First-principles data

At the B2GP-PLYP-D3(BJ)//ωB97X-D3(BJ) level, the dipolar dissociation (DD) of an isolated Sn(SiH$_{3}$)$_{3}$ molecule by electron impact to give SiH$_{3}$⁻ and isomerized Sn(SiH$_{3}$)$_{2}$⁺ (remark: not checked against measurements) shows a thermochemical threshold energy at 0 K of 8.11 eV.

According to CCSD(T)//ωB97X-D3(BJ), the gas-phase dissociative ionization e⁻ + GaMe(PH3) → Ga(PH3)⁺ + CH3 + 2 e⁻ (remark: not checked against measurements) has a thermochemical threshold energy at 0 K of 7.95 eV.

According to B2GP-PLYP-D3(BJ)//ωB97X-D3(BJ), the electron-induced dipolar dissociation of gaseous HfCl$_{4}$(AsH$_{3}$) into Cl⁻ and HfCl$_{3}$(AsH$_{3}$)⁺ (remark: not checked against measurements) has a thermochemical threshold energy at 0 K of 7.72 eV.

According to B2GP-PLYP-D3(BJ)//ωB97X-D3(BJ), the gas-phase ion-pair formation e⁻ + PhNMe2 → C8H10N⁺ (SMILES [CH2]N(C)c1ccccc1) + H⁻ + e⁻ (parent molecule: N,N-dimethylaniline) (remark: not checked against measurements) has a thermochemical threshold energy at 0 K of 8.78 eV.

According to CCSD(T)//ωB97X-D3(BJ), the gas-phase dissociative electron attachment e⁻ + PHBr2 → PBr2⁻ + H (remark: not checked against measurements) has a thermochemical threshold energy at 0 K of 1.19 eV.

According to ωB97M-V//ωB97X-D3(BJ), the gas-phase ion-pair formation e⁻ + ZrEtCl3 → ZrCl3⁻ + C2H5⁺ + e⁻ (remark: not checked against measurements; a ground state's spin is unsure) has a thermochemical threshold energy at 0 K of 9.37 eV.

At the B2GP-PLYP-D3(BJ)//ωB97X-D3(BJ) level, the gas-phase dissociative electron attachment e⁻ + GaCl2(NH2) → GaCl(NH2)⁻ + Cl (remark: not checked against measurements) shows a thermochemical threshold energy at 0 K of 2.07 eV.

According to r2SCAN-D4//ωB97X-D3(BJ), dissociative electron attachment to gas-phase TeHI yielding H⁻ and TeI (remark: not checked against measurements) has a thermochemical threshold energy at 0 K of 1.76 eV.

At the ωB97M-V//ωB97X-D3(BJ) level, the gas-phase reaction e + NbOF → NbF + O⁺ + 2e (remark: not checked against measurements) shows a thermochemical threshold energy at 0 K of 21.14 eV.

According to CCSD(T)//ωB97X-D3(BJ), the gas-phase dissociative ionization e⁻ + YCp → Y + Cp⁺ + 2 e⁻ (remark: not checked against measurements; a ground state's spin is unsure; an atom's spin-orbit lowering may be too small) has a thermochemical threshold energy at 0 K of 12.65 eV.

According to PBE0-D3(BJ)//ωB97X-D3(BJ), dissociative electron attachment to gas-phase AlBrI$_{2}$ yielding Br⁻ and AlI$_{2}$ (remark: not checked against measurements) has a thermochemical threshold energy at 0 K of 0.76 eV.

According to r2SCAN-D4//ωB97X-D3(BJ), the gas-phase dissociative electron attachment e⁻ + ZnH(iPr) → Zn(iPr)⁻ + H (remark: not checked against measurements) has a thermochemical threshold energy at 0 K of 2.44 eV.

According to PBE0-D3(BJ)//ωB97X-D3(BJ), the gas-phase dissociative electron attachment e⁻ + Zn(OSiMe3)2 → Zn(OSiMe3)⁻ + OSiMe3 (remark: not checked against measurements) has a thermochemical threshold energy at 0 K of 2.40 eV.

According to r2SCAN-D4//ωB97X-D3(BJ), the gas-phase dissociative ionization e⁻ + TaF5(thf) → TaF5⁺ + THF + 2 e⁻ (thf: tetrahydrofuran) (remark: not checked against measurements) has a thermochemical threshold energy at 0 K of 14.58 eV.

According to B2GP-PLYP-D3(BJ)//ωB97X-D3(BJ), the gas-phase dissociative electron attachment e⁻ + RuCpH → RuCp + H⁻ (remark: not checked against measurements) has a thermochemical threshold energy at 0 K of 2.66 eV.

At the PBE0-D3(BJ)//ωB97X-D3(BJ) level, the gas-phase ion-pair formation e⁻ + ZnMe2(NMe3) → ZnMe(NMe3)⁺ + CH3⁻ + e⁻ (remark: not checked against measurements) shows a thermochemical threshold energy at 0 K of 7.83 eV.

According to r2SCAN-D4//ωB97X-D3(BJ), the gas-phase dissociative ionization e⁻ + CF2=C=CF2 → C3F3⁺ + F + 2 e⁻ (parent molecule: tetrafluoroallene) has a thermochemical threshold energy at 0 K of 13.13 eV.

At the ωB97M-V//ωB97X-D3(BJ) level, the gas-phase electron-impact dissociative ionization InOF + e⁻ → InO⁺ (weakly bound complex) + F + 2e⁻ (remark: not checked against measurements) shows a thermochemical threshold energy at 0 K of 12.79 eV.

According to PBE0-D3(BJ)//ωB97X-D3(BJ), the gas-phase dissociative ionization e⁻ + GaMe(OSiMe3) → Ga(OSiMe3) + CH3⁺ + 2 e⁻ (remark: not checked against measurements) has a thermochemical threshold energy at 0 K of 10.83 eV.

According to PBE0-D3(BJ)//ωB97X-D3(BJ), the gas-phase ion-pair formation e⁻ + GeOCl2 → GeOCl⁺ + Cl⁻ + e⁻ (remark: not checked against measurements) has a thermochemical threshold energy at 0 K of 9.30 eV.

According to CCSD(T)//ωB97X-D3(BJ), the gas-phase dissociative ionization e⁻ + In(vinyl)3 → In(vinyl)2 + C2H3⁺ + 2 e⁻ (remark: not checked against measurements) has a thermochemical threshold energy at 0 K of 11.76 eV.

According to B2GP-PLYP-D3(BJ)//ωB97X-D3(BJ), the gas-phase ion-pair formation e⁻ + Ni(MeCp)H → Ni(MeCp)⁺ + H⁻ + e⁻ (remark: not checked against measurements; a ground state's spin is unsure) has a thermochemical threshold energy at 0 K of 8.94 eV.

At the ωB97M-V//ωB97X-D3(BJ) level, the gas-phase dissociative electron attachment e⁻ + ZrCl(OMe) → Zr(OMe)⁻ + Cl (remark: not checked against measurements; a ground state's spin is unsure) shows a thermochemical threshold energy at 0 K of 4.75 eV.

At the B2GP-PLYP-D3(BJ)//ωB97X-D3(BJ) level, the gas-phase dissociative electron attachment e⁻ + Sn(allyl) → Sn⁻ + allyl (remark: not checked against measurements) shows a thermochemical threshold energy at 0 K of 0.98 eV.